Calculations on Cs4As3Cl3 (Cm) (-1% biaxial strain in the (001) plane) with HSE06@PBE yield a calculated band gap of 1.04 eV.

Calculations on Ti2SnO6 (C2) with HSE06+D3(BJ)-ATM yield a calculated band gap of 5.37 eV.